- orthorhombic CuScSi (Pnma, No. 62): r2SCAN plasma energy 2.1 eV, root mean square Fermi speed 0.29 ×10⁶ m/s, states of both spins at Fermi level 0.30 per eV per atom, electron phonon coupling lambda 0.19, transport electron phonon coupling 0.20, phonon energy below which half of the transport coupling lies 24 meV
- hexagonal NiWP2 (P6_3/mmc, No. 194): r2SCAN plasma energy 3.5 eV, root mean square Fermi speed 0.52 ×10⁶ m/s, coupling weighted logarithmic mean phonon energy 18 meV, coupling weighted root mean square phonon energy 25 meV, lambda times mean square phonon energy 180 meV², phonon energy below which half of lambda lies 14 meV
- hexagonal InPd2La (P6_3/mmc, No. 194): r2SCAN plasma energy 4.8 eV, root mean square Fermi speed 0.62 ×10⁶ m/s, states of both spins at Fermi level 0.50 per eV per atom, electron phonon coupling lambda 0.39, transport electron phonon coupling 0.40, phonon energy below which half of the transport coupling lies 9.7 meV
- TmMgIn (P-62m): r2SCAN plasma energy 2.1 eV, root mean square Fermi speed 0.56 ×10⁶ m/s, states of both spins at Fermi level 0.13 per eV per atom, electron phonon coupling lambda 0.09, transport electron phonon coupling 0.10, phonon energy below which half of the transport coupling lies 11 meV